Formula	Space group	Functional	Result
Cm2H4Se	R-3m	r²SCAN	electron effective mass 1.80 mₑ
Sc2CuZn2	C2/m	r²SCAN	R at λ = 450 nm 46 %; R at λ = 550 nm 52 %; R at λ = 633 nm 60 %; R at λ = 650 nm 62 %